When O interstitial near the amorphous HfO₂/amorphous InGaZnO₄ interface (3.2 Å into the amorphous HfO2 from interface 2, bonded to 1 Hf + 1 O at charge +2, bonded to 1 Ga + 2 In + 1 Zn at charge -2) is calculated with DFT-r2SCAN (remark: one site in one model; one charge is only metastable; the defect moves or rebonds away from this site; its depth differs with its charge; the same calculation in HSE06 missed its lab check), the (0/-1) charge transition level above the a-InGaZnO₄ VBM is 1.61 eV.